tetragonal gadolinium platinum germanide GdPt2Ge2(100) surface (P4/nmm), film thickness 4.3 Å | GGA-PBEsol | workfunction 3.98 eV
rhombohedral LaCuO3, magnesium atom occupying a lanthanum lattice site, site fraction 1/8 | r²SCAN | energy of substitution 5.30 eV